First-principles data

DD-r²SCAN run on c-BN, Cr substitutional on B, in its lowest form at each charge (remark: not checked against measurements) finished: relaxation volume in charge state 0 = 10.4 Å3, minimum dE_f/dε over defect orientations for biaxial tensile strain in the (001) plane, charge state 0 = -472 meV/%, (dE_f/dε_∥)_max over orientations, (001) biaxial strain, tension positive, q = 0 = -394 meV/%, dE_f/dε for uniaxial stress ∥ [110] (ε > 0 in tension, q = 0, min. over orientations) = -308 meV/%, dE_f/dε for uniaxial stress ∥ [110] (ε > 0 in tension, q = 0, max. over orientations) = -168 meV/%
DFT (r2SCAN) run on Si, substitutional Cd dopant, in its lowest form at each charge finished: relaxation volume ΔV_rel of the -2 charge state, Fermi energy at the valence band edge = 9.4 Å3, relaxation volume (charge state -2, electron reservoir at the CBM) = 15.0 Å3, slope of defect formation energy vs. (001) biaxial tensile strain, charge state -2, Fermi level at VBM = -72 meV/%, strain sensitivity of the charged-state formation energy at the VBM, q = -2, uniaxial tensile stress along [110], signed per unit tensile strain = -34 meV/%
DFT (r2SCAN) run on Al3Hf [I4/mmm], off-center substitutional Cl at the Hf site, D022 structure finished: relaxation volume V_rel calculated with a supercell of 256 lattice sites = 7.7 Å3, minimum interatomic distance between the defect atom and Al = 2.48 angstrom, off-center displacement of the Cl defect atom = 1.08 angstrom, QTAIM charge of the Cl defect atom = -1.25 e
DFT-PBEsol run on sapphire (Al2O3), Co at an interstitial site, in the lowest form on its migration path (remark: not checked against measurements) finished: relaxation volume ΔV_rel of the +1 charge state, Fermi energy at the valence band edge = 10.0 Å3, relaxation volume (charge state +1, electron reservoir at the CBM) = 18.2 Å3
DFT (r2SCAN) run on Mo3Si [Pm-3n], interstitial Mo, having pushed one Si off its site finished: relaxation volume V_rel calculated with a supercell of 216 lattice sites = 26.1 Å3, minimum interatomic distance between the defect atom and Si = 2.41 angstrom
hybrid DFT (HSE06) run on GaAs, Sn at an interstitial site, in the lowest form on its migration path (remark: a rival form or path lies close; the same calculation in r2SCAN missed its lab check) finished: relaxation volume ΔV_rel of the +2 charge state, Fermi energy at the valence band edge = 33.8 Å3, relaxation volume (charge state +2, electron reservoir at the CBM) = 71.3 Å3
DD-r²SCAN run on 4H-SiC, C self-interstitial, in its lowest form at each charge (remark: the spin is unsure; not checked against measurements) finished: relaxation volume in charge state 0 = 13.2 Å3, biaxial strain coefficient of the formation energy, (001) plane, tensile strain positive, charge state q = 0 = -372 meV/%, dE_f/dε for uniaxial stress ∥ [100] (ε > 0 in tension, q = 0, min. over orientations) = -201 meV/%, dE_f/dε for uniaxial stress ∥ [100] (ε > 0 in tension, q = 0, max. over orientations) = -43 meV/%
hybrid DFT (HSE06) run on rutile SnO2, Y substitutional on Sn, in its lowest form at each charge (remark: not checked against measurements) finished: relaxation volume in charge state 0 = 10.8 Å3
DFT (r2SCAN) run on ZrAl [Cmcm], N at an interstitial site finished: relaxation volume V_rel calculated with a supercell of 192 lattice sites = 0.5 Å3, minimum interatomic distance between the defect atom and Al = 2.08 angstrom
DFT (r2SCAN) run on Al2Sc [Fd-3m], Al self-interstitial (remark: a host atom left its site as it relaxed) finished: relaxation volume V_rel calculated with a supercell of 192 lattice sites = 24.8 Å3, minimum interatomic distance between the defect atom and Sc = 2.39 angstrom
RPBE run on TiN, Sn substitutional on Ti (remark: not checked against measurements) finished: Ω_rel = 7.7 Å3, biaxial strain coefficient of the formation energy, (001) plane, tensile strain positive = -195 meV/%, dE_f/dε (uniaxial stress ∥ [100], tensile ε > 0) = -79 meV/%
hybrid DFT (HSE06) run on monoclinic HfO2 [P2_1/c], complex of a W substitutional on Hf and an O self-interstitial, in its lowest form at each charge (remark: not checked against measurements) finished: relaxation volume in charge state 0 = -4.5 Å3, biaxial strain coefficient of the formation energy, (001) plane, tensile strain positive, charge state q = 0 = 142 meV/%, formation energy change per unit tensile strain under [100] uniaxial stress, defect charge 0 = 104 meV/%